Simulation summary

InPS<sub>4</sub> in I-4 by r2SCAN+rVV10 -> density 3.16 g/cc, E<sub>compound</sub> − E<sub>competing</sub> phases 1 meV/atom, E<sub>coh</sub> per atom 3.57 eV per atom; vs experimental value: density = 3.177 g/cm³ (tetragonal, calculated from X-ray cell)
La<sub>2</sub>CI in R-3m by r2SCAN meta-GGA -> density 6.34 g/cc, E<sub>coh</sub> per atom 5.09 eV per atom, electronic DOS g(E<sub>F</sub>) 0.508 per eV per atom
MgPt<sub>2</sub>Al<sub>2</sub> in P-3m1 by DFT (PBEsol) -> density 9.40 g/cc, electronic DOS g(E<sub>F</sub>) 0.35 per eV per atom
Mg<sub>2</sub>PdH<sub>2</sub> in I4/mmm by r2SCAN meta-GGA -> density 4.43 g/cc, E<sub>coh</sub> per atom 2.71 eV per atom, electronic DOS g(E<sub>F</sub>) 0.145 per eV per atom
Ag<sub>2</sub>ZrCl<sub>6</sub> in P-31m by r2SCAN meta-GGA -> density 3.93 g/cc, E<sub>compound</sub> − E<sub>competing</sub> phases -3 meV/atom, E<sub>coh</sub> per atom 3.59 eV per atom
LiCu<sub>2</sub>VS<sub>4</sub> in P-42m by r2SCAN meta-GGA -> density 3.05 g/cc, E<sub>compound</sub> − E<sub>competing</sub> phases -5 meV/atom, E<sub>coh</sub> per atom 4.14 eV per atom
Be<sub>3</sub>WN<sub>4</sub> in Pmn2<sub>1</sub> by r2SCAN meta-GGA -> density 6.23 g/cc, E<sub>compound</sub> − E<sub>competing</sub> phases -10 meV/atom, E<sub>coh</sub> per atom 5.79 eV per atom
cubic perovskite strontium metagermanate by r2SCAN meta-GGA -> density 6.29 g/cc, E<sub>compound</sub> − E<sub>competing</sub> phases 84 meV/atom, E<sub>coh</sub> per atom 5.28 eV per atom; vs experimental value: SrGeO3 (triclinic, P-1): density = 4.47 g/cm³ (direct density measurement)
Mg<sub>2</sub>Sb in F-43m by r2SCAN meta-GGA -> density 3.61 g/cc, E<sub>compound</sub> − E<sub>competing</sub> phases 340 meV/atom, E<sub>coh</sub> per atom 2.08 eV per atom, electronic DOS g(E<sub>F</sub>) 0.47 per eV per atom
Zr<sub>8</sub>MoTc in P4/m by r2SCAN meta-GGA -> density 7.19 g/cc, E<sub>compound</sub> − E<sub>competing</sub> phases 20 meV/atom, E<sub>coh</sub> per atom 5.84 eV per atom, electronic DOS g(E<sub>F</sub>) 1.08 per eV per atom
AuSiP in R3m by optB86b-vdW -> density 6.98 g/cc, E<sub>compound</sub> − E<sub>competing</sub> phases -81 meV/atom
CsCd<sub>4</sub>Sb<sub>3</sub> in P4/mmm by r2SCAN meta-GGA -> density 6.00 g/cc, E<sub>compound</sub> − E<sub>competing</sub> phases -6 meV/atom, E<sub>coh</sub> per atom 1.87 eV per atom, electronic DOS g(E<sub>F</sub>) 0.07 per eV per atom
MgIrH in P4/mmm by r2SCAN meta-GGA -> density 10.98 g/cc, E<sub>coh</sub> per atom 4.05 eV per atom, electronic DOS g(E<sub>F</sub>) 0.28 per eV per atom
FeSiSe in Pmn2<sub>1</sub> by r2SCAN meta-GGA -> density 6.19 g/cc, E<sub>compound</sub> − E<sub>competing</sub> phases 311 meV/atom, E<sub>coh</sub> per atom 4.03 eV per atom
PdPbPo in P213 by r2SCAN+rVV10 -> density 11.14 g/cc, E<sub>compound</sub> − E<sub>competing</sub> phases 55 meV/atom, E<sub>coh</sub> per atom 3.60 eV per atom, electronic DOS g(E<sub>F</sub>) 0.35 per eV per atom
NaRhIrAs<sub>2</sub> in I-4m2 by r2SCAN meta-GGA -> density 7.94 g/cc, E<sub>compound</sub> − E<sub>competing</sub> phases -9 meV/atom, E<sub>coh</sub> per atom 4.41 eV per atom, electronic DOS g(E<sub>F</sub>) 0.25 per eV per atom
LuZn<sub>2</sub>SbO<sub>6</sub> in R3 by r2SCAN meta-GGA -> density 7.46 g/cc, E<sub>compound</sub> − E<sub>competing</sub> phases 33 meV/atom, E<sub>coh</sub> per atom 4.87 eV per atom
Tc<sub>4</sub>Pt<sub>2</sub>H in Cm by r2SCAN meta-GGA -> density 14.66 g/cc, E<sub>compound</sub> − E<sub>competing</sub> phases 119 meV/atom, E<sub>coh</sub> per atom 5.66 eV per atom, electronic DOS g(E<sub>F</sub>) 0.65 per eV per atom
Ag<sub>2</sub>SrSiS<sub>4</sub> in I-42m by r2SCAN meta-GGA -> density 4.34 g/cc, E<sub>compound</sub> − E<sub>competing</sub> phases -13 meV/atom, E<sub>coh</sub> per atom 4.02 eV per atom; vs experimental value: density = 4.379 g/cm³ (tetragonal, X-ray density)
YMo<sub>6</sub>Se<sub>8</sub> in R-3 by r2SCAN meta-GGA -> density 6.97 g/cc, E<sub>compound</sub> − E<sub>competing</sub> phases 13 meV/atom, E<sub>coh</sub> per atom 4.71 eV per atom, electronic DOS g(E<sub>F</sub>) 0.50 per eV per atom
TlGaSn<sub>2</sub>Te<sub>6</sub> in P1 by r2SCAN+rVV10 -> density 5.87 g/cc, E<sub>compound</sub> − E<sub>competing</sub> phases 47 meV/atom, E<sub>coh</sub> per atom 2.98 eV per atom
Na2BaUOS4 in Pm by r2SCAN meta-GGA -> density 4.46 g/cc, E<sub>compound</sub> − E<sub>competing</sub> phases 143 meV/atom, E<sub>coh</sub> per atom 4.57 eV per atom
SmRh3B2 in P6/mmm by r2SCAN meta-GGA -> density 10.01 g/cc, E<sub>compound</sub> − E<sub>competing</sub> phases 7 meV/atom, electronic DOS g(E<sub>F</sub>) 0.38 per eV per atom
AgCd2NbF6 in P-31m by r2SCAN+rVV10 -> density 5.83 g/cc, E<sub>compound</sub> − E<sub>competing</sub> phases 79 meV/atom, E<sub>coh</sub> per atom 4.10 eV per atom, electronic DOS g(E<sub>F</sub>) 0.09 per eV per atom
Ba<sub>2</sub>LuPaO<sub>6</sub> in Fm-3m by r2SCAN meta-GGA -> density 7.78 g/cc, E<sub>compound</sub> − E<sub>competing</sub> phases -44 meV/atom, E<sub>coh</sub> per atom 6.81 eV per atom
beta-zirconium nitride bromide by r2SCAN+D4 -> density 5.41 g/cc, E<sub>compound</sub> − E<sub>competing</sub> phases -181 meV/atom
TiCo<sub>2</sub>Rh in P4/mmm, spin polarization neglected by r2SCAN meta-GGA -> density 9.21 g/cc, E<sub>coh</sub> per atom 5.14 eV per atom, electronic DOS g(E<sub>F</sub>) 0.975 per eV per atom
KYSb<sub>4</sub>O<sub>12</sub> in P-31m by r2SCAN meta-GGA -> density 5.14 g/cc, E<sub>compound</sub> − E<sub>competing</sub> phases -18 meV/atom, E<sub>coh</sub> per atom 4.71 eV per atom
Pd<sub>5</sub>Ga<sub>3</sub> in Pbam by r2SCAN meta-GGA -> density 10.57 g/cc, E<sub>compound</sub> − E<sub>competing</sub> phases 13 meV/atom, E<sub>coh</sub> per atom 4.26 eV per atom, electronic DOS g(E<sub>F</sub>) 0.39 per eV per atom
vacancy-ordered double perovskite potassium hexachloropalladate in Fm-3m by r2SCAN+rVV10 -> density 2.96 g/cc, E<sub>compound</sub> − E<sub>competing</sub> phases -128 meV/atom, E<sub>coh</sub> per atom 3.04 eV per atom
CsSbO2 in C2/c by r2SCAN meta-GGA -> density 4.94 g/cc, E<sub>compound</sub> − E<sub>competing</sub> phases -59 meV/atom, E<sub>coh</sub> per atom 3.84 eV per atom
CdZn(OH)4 in No. 164 by r2SCAN+rVV10 -> density 4.65 g/cc, E<sub>compound</sub> − E<sub>competing</sub> phases 34 meV/atom, E<sub>coh</sub> per atom 3.57 eV per atom